Calculated properties

r2SCAN+rVV10 run on BaAu2InS4 (space group No. 23) finished: n(Ba 5p) per atom summed over filled states = 6.0, occupied Ba 5p band center relative to the Fermi level = -12.26 eV, n(Au 5d) per atom summed over filled states = 9.5, occupied Au 5d band center relative to the Fermi level = -3.63 eV, n(In 5s) per atom summed over filled states = 1.0, occupied In 5s band center relative to the Fermi level = -6.74 eV
r2SCAN run on Zr5Pb3Se (space group No. 193) finished: n(Se 4p) per atom summed over filled states = 4.4, occupied Se 4p band center relative to the Fermi level = -5.39 eV
r2SCAN run on Ca2InVO6 (space group P21/c) finished: n(O 2p) per atom summed over filled states = 5.0, mean energy of the filled oxygen 2p states measured from the valence band edge = -1.79 eV
r2SCAN run on Zr2FeSb (space group No. 11) finished: n(Zr 4d) per atom summed over filled states = 3.2, occupied Zr 4d band center relative to the Fermi level = -1.86 eV, n(Fe 3d) per atom summed over filled states = 6.8, occupied Fe 3d band center relative to the Fermi level = -2.22 eV, n(Sb 5s) per atom summed over filled states = 1.5, occupied Sb 5s band center relative to the Fermi level = -10.39 eV
r2SCAN run on TaWMoCr (space group No. 216) finished: n(Cr 3d) per atom summed over filled states = 5.2, occupied Cr 3d band center relative to the Fermi level = -1.66 eV
r2SCAN run on Fe5CoGe6 (space group P2/m) finished: n(Ge 4p) per atom summed over filled states = 2.9, occupied Ge 4p band center relative to the Fermi level = -4.10 eV
r2SCAN+U+rVV10 run on LiTl3Co2Cl8 (space group No. 164) finished: n(Tl 6s) per atom summed over filled states = 2.0, mean energy of the filled thallium 6s states measured from the valence band edge = -2.93 eV, n(Tl 6p) per atom summed over filled states = 0.7, n(Co 3d) per atom summed over filled states = 7.2, mean energy of the filled cobalt 3d states measured from the valence band edge = -2.78 eV, n(Cl 3p) per atom summed over filled states = 5.6
r2SCAN run on La2Ti2O5Se2 (space group No. 12) finished: n(La 5d) per atom summed over filled states = 1.5, mean energy of the filled lanthanum 5d states measured from the valence band edge = -3.31 eV, n(La 4f) per atom summed over filled states = 0.2, mean energy of the filled lanthanum 4f states measured from the valence band edge = -2.13 eV, n(Ti 3d) per atom summed over filled states = 2.0, mean energy of the filled titanium 3d states measured from the valence band edge = -4.79 eV
r2SCAN+rVV10 run on C16H17ClN4OS (space group P-1) finished: n(C 2p) per atom summed over filled states = 2.7, mean energy of the filled carbon 2p states measured from the valence band edge = -5.07 eV, n(H 1s) per atom summed over filled states = 0.6, mean energy of the filled hydrogen 1s states measured from the valence band edge = -5.43 eV, n(O 2p) per atom summed over filled states = 4.6, mean energy of the filled oxygen 2p states measured from the valence band edge = -3.99 eV
r2SCAN run on PdIn2 (space group No. 140) finished: n(Pd 4d) per atom summed over filled states = 9.3, occupied Pd 4d band center relative to the Fermi level = -3.43 eV, n(In 5s) per atom summed over filled states = 1.2, occupied In 5s band center relative to the Fermi level = -5.18 eV, n(In 5p) per atom summed over filled states = 1.8, occupied In 5p band center relative to the Fermi level = -3.60 eV
r2SCAN run on NbSb (space group No. 198) finished: n(Nb 4d) per atom summed over filled states = 4.5, occupied Nb 4d band center relative to the Fermi level = -2.49 eV, n(Sb 5s) per atom summed over filled states = 1.5, occupied Sb 5s band center relative to the Fermi level = -10.45 eV, n(Sb 5p) per atom summed over filled states = 3.3, occupied Sb 5p band center relative to the Fermi level = -4.14 eV
r2SCAN run on Na2Mg(SeO4)2·2H2O (space group No. 2) finished: n(H 1s) per atom summed over filled states = 0.4, mean energy of the filled hydrogen 1s states measured from the valence band edge = -6.60 eV, n(Se 4p) per atom summed over filled states = 1.4, mean energy of the filled selenium 4p states measured from the valence band edge = -4.96 eV, n(O 2p) per atom summed over filled states = 5.0, mean energy of the filled oxygen 2p states measured from the valence band edge = -2.18 eV
r2SCAN+rVV10 run on Ba3Sb4O (space group No. 14) finished: n(Ba 5p) per atom summed over filled states = 5.9, mean energy of the filled barium 5p states measured from the valence band edge = -13.12 eV, n(Sb 5s) per atom summed over filled states = 1.8, mean energy of the filled antimony 5s states measured from the valence band edge = -8.84 eV, n(Sb 5p) per atom summed over filled states = 3.8, mean energy of the filled antimony 5p states measured from the valence band edge = -2.07 eV
r2SCAN run on CaNiSn (space group No. 12) finished: n(Ni 3d) per atom summed over filled states = 9.0, occupied Ni 3d band center relative to the Fermi level = -1.85 eV, n(Sn 5s) per atom summed over filled states = 1.6, occupied Sn 5s band center relative to the Fermi level = -7.72 eV, n(Sn 5p) per atom summed over filled states = 3.5, occupied Sn 5p band center relative to the Fermi level = -2.74 eV
r2SCAN+rVV10 run on Ag3AlTe3 (space group No. 14) finished: n(Ag 4d) per atom summed over filled states = 9.9, mean energy of the filled silver 4d states measured from the valence band edge = -3.97 eV, n(Al 3p) per atom summed over filled states = 1.8, n(Te 5s) per atom summed over filled states = 1.7, mean energy of the filled tellurium 5s states measured from the valence band edge = -11.14 eV, n(Te 5p) per atom summed over filled states = 4.6
r2SCAN+rVV10 run on Cs2TaNiS4 (space group Fddd) finished: n(Cs 5p) per atom summed over filled states = 6.0, mean energy of the filled cesium 5p states measured from the valence band edge = -8.67 eV, n(Ni 3d) per atom summed over filled states = 8.7, mean energy of the filled nickel 3d states measured from the valence band edge = -1.75 eV, n(Ta 5d) per atom summed over filled states = 3.8, n(S 3p) per atom summed over filled states = 4.8